Computed values

Formula, Symmetry, Theory, Mixing energy relative to Pd4CuAg and Ni4CuAg in the C2/m structure [meV/atom]
Ni2Pd2CuAg, P-1, EAM (force field), 14.64